First-principles data

Compound  Symmetry  Case  Functional  Remark  Result  measured
La6HfSc2  C2/m  C2/m-type order, 33% pairs of dissimilar atoms  SevenNet-0 (machine-learned potential)  -  enthalpy of formation 0.11 eV/atom  -
PbTi2HfO6  Fm-3m  at 8 GPa  LDA  doubtful  magnetization M 0.00 μ_B/atom  -
LiHfRhSn  F-43m  -  MACE-MPA-0 (machine-learned potential)  -  modulus of rigidity (Hill average) 69.63 GPa; modulus of elasticity (Hill average) 180.0 GPa; stiffness matrix element C11 198.4 GPa; stiffness matrix element C12 117.5 GPa; stiffness matrix element C44 100.2 GPa; Poisson's ratio (Voigt–Reuss–Hill average) 0.292  -
MgZn3Hg2S6  P1  -  HSE  -  bulk modulus 66 GPa  -
CuInSnSe4  Imma  -  MACE-MPA-0 (machine-learned potential)  -  volume per atom 24.8 Å³ per atom  -
L12 Fe3Ga  Pm-3m  spins parallel  HSE  -  electronic DOS in a window of about ±0.2 eV centered on the Fermi energy 0.374 states/eV per atom; degree of spin polarisation around EF -20.37 %; maximum spin magnetic moment on a single atom 2.838 Bohr magnetons  Fe3Ga (Fm-3m): ordered moment 2.18 μB (for Fe, 298 K, site D)
AgGaTe2  I4/mcm  -  TPSS  -  electronic DOS in a window of about ±0.2 eV centered on the Fermi energy 0.180 states/eV per atom  -
Co5Cu7  Cmmm  -  GGA-PBEsol  -  magnetization M 0.64 μ_B/atom  -
FePbSi  Ima2  -  r²SCAN  not the ground state  electronic DOS in a window of about ±0.2 eV centered on the Fermi energy 0.482 states/eV per atom; degree of spin polarisation around EF -15.11 %; maximum spin magnetic moment on a single atom 2.033 Bohr magnetons  -
CaMg2Ir  Cmcm  -1% (001) biaxial strain  GGA-PBEsol  -  volume per atom 21.4 Å³ per atom  -
NbIrSi  F-43m  lattice parameters set to NbIrGe values  HSE  -  calculated bandgap 1.19 eV  -
Ca2Al3Ga5  Amm2  -  PET-OMAD-S (machine-learned potential)  -  enthalpy of formation -0.30 eV/atom  -
B2 MgY  Pm-3m  -  HSE  -  bulk modulus 44 GPa  bulk modulus 42 GPa (Voigt average from measured stiffnesses)
FeIrMnGa  F-43m  -  r²SCAN+rVV10  -  enthalpy of formation -0.32 eV/atom  -
Mg2Cu2BiSb  P-4m2  -  GGA-PBEsol  -  stiffness matrix element C33 108.2 GPa; stiffness matrix element C44 41.89 GPa; Poisson's ratio (Voigt–Reuss–Hill average) 0.284; isotropic aggregate VP 4.101 km s⁻¹; shear sound speed (polycrystalline) 2.254 km s⁻¹; Debye temperature from elastic wave velocities 274.0 K  -
C5FeO5  C2/c  at 4 GPa  rVV10  -  electron band mass 4.58 m_0  -